Simulation summary

## CdZn5S5Se (Cm, monoclinic), neutral V_S center (site 2 of 5), periodic cell with 36 atoms
TASK results
computed largest energy gap near the Fermi level: 2.646 eV
computed E_LUMO − E_HOMO: 2.646 eV

## Sn5O6 (P21/c, monoclinic), N_O center (site 2 of 3), 1 out of 24
SevenNet-0 (machine-learned potential) results
remark: doubtful: it includes the strain energy of another functional's geometry
energy of substitution: 3.7 eV

## VSnPtSe6 (Cm, monoclinic), 2D sheet, thickness 1 layer
HSE06+D3(BJ) results
remark: doubtful
ionization energy: 5.8 eV

## LaNi4Si (Cmmm, orthorhombic), Zr_La center, 1 out of 6
DFT (PBEsol) results
density of states within about 0.4 eV of the Fermi energy: 0.635 states/eV per atom

## YSc5S6 (C2/m, monoclinic), (010) surface, slab thickness = 16.5 Å
HISS+SOC results
density of states within about 0.2 eV of the Fermi energy: 0.330 states/eV per atom

## YTaO4 (yttrium tantalate) (Pmn21, orthorhombic), (110) surface, slab thickness = 9.7 Å
r²SCAN+SOC results
remark: doubtful: the cells may differ in a second way, such as a distortion that only some of them made, so their differences needn't come from the stated change
ionization energy: 5.9 eV

## PbSn2SSe2 (Fmmm, orthorhombic)
r2SCAN meta-GGA results
shear modulus (VRH average): 26.08 GPa
VRH-averaged elastic modulus E: 67.38 GPa
elastic stiffness constant C11: 94.96 GPa
elastic stiffness constant C12: 54.52 GPa
elastic stiffness constant C13: 13.49 GPa
elastic stiffness constant C33: 133.2 GPa

## Mn3Ga2Al (Cmmm, orthorhombic), (100) surface, slab thickness = 5.7 Å
DFT (PBEsol) results
density of states within about 0.2 eV of the Fermi energy: 0.879 states/eV per atom
spin polarization near the Fermi level: -0.55 %
highest spin moment of any atom: 3.032 μB

## Fe2GeSi (P4/mmm), Sb substituting for Si, 1 in 8
DFT (PBEsol) results
remark: doubtful: the average over energy may be far from the value at the Fermi level itself, and can even change the other way
density of states within about 0.4 eV of the Fermi energy: 0.696 states/eV per atom

## Sc3Zr (P-6m2, hexagonal), (11-20) surface, slab thickness = 8.1 Å
HSE06 hybrid DFT results
computed band gap: 0.0 eV

## WTiO4 (P21212, orthorhombic), (010) surface, slab thickness = 9.9 Å
r2SCAN meta-GGA results
ionization energy: 5.2 eV

## CaBi2O6 (P42/mnm, tetragonal), neutral H_i center, periodic cell with 36 atoms
HSE06 hybrid DFT results
computed largest energy gap near the Fermi level: 0.911 eV
computed E_LUMO − E_HOMO: 0.000 eV